Computed values

Compound, Space group, Case, Theory, Calculated energy gap at the surface [eV]
ordered MgTe0.5S0.5 (0 0 1) surface, "I-42d, #122", "top layer a half layer of Mg, then TeS", r²SCAN+rVV10, 2.69
VTiY2O6 (0 1 0) surface, "P21/c, #14", "top layer O, then O and Y", r²SCAN+U, 0.94
MgNaAs (0 0 1) surface, "P4/nmm, #129", "top layer Na, then As", r2SCAN, 1.70
CoNb2O6, Pbcn, "(110) surface, ending in O over O and CoNb", r²SCAN+U, 2.88
BaNiS2O8 (1 1 0) surface, "C2/m, #12", "top layer O, then S, O and 2 O", r²SCAN+U, 3.09
PdRb2Se2 (0 1 1) surface, "Immm, #71", "top layer Rb, then Se", r²SCAN+rVV10, 1.12
PtB2S4O16, P-1, "(-111) surface, ending in O (out of BO) over O, B (out of BO) and 4 O", r²SCAN+rVV10, 2.92
Ga2MgF6 (1 1 -1) surface, "C2/c, #15", "top layer a half layer of Ga2F2, then Ga", r2SCAN, 4.31
magnesium tetraboride (1 0 1) surface, "Pnma, #62", "top layer 2 B, then B", r2SCAN, 0.00
ordered Ba0.5Sr0.5CuO2 (1 1 0) surface, "Amm2, #38", "top layer BaSrCu2O4, then BaSrCu2O4", r2SCAN, 0.39
double perovskite barium manganese tungstate (1 1 0) surface, -, "top layer 2 O, then Ba2MnWO2", r²SCAN+U, 1.99
ordered Hf0.75Zr0.25O2 (1 1 -2) surface, "P-1, #2", "top layer 2 O, then 2 O and 2 O", r2SCAN, 4.10